| crystal | space group | system | method | remark | result | measured |
|---|---|---|---|---|---|---|
| NiCuAl2 | I-4m2, #119 | - | r2SCAN | - | N(E) within ~0.2 eV of EF 0.302 states/eV per atom; average vF 7.187 10⁵ m/s | - |
| In5NP4 | R3m, #160 | uniaxial [0001] strain of +3%, laterally clamped | PBEsol | without LO-TO splitting | highest optical phonon frequency at Γ 470 1/cm | - |
| A-type Y2O3 | P-3m1, #164 | +1.6% isotropic strain within the (0001) plane | DD-r²SCANH | - | calculated band-gap energy 6.65 eV | unstrained Y2O3 (Ia-3): band gap 5.6 eV (approximate value) |
| PdAl2 | Fm-3m, #225 | strained +6.75% in shear between [110] and [001] | HSE06 | without LO-TO splitting | highest optical phonon frequency at Γ 283 1/cm | - |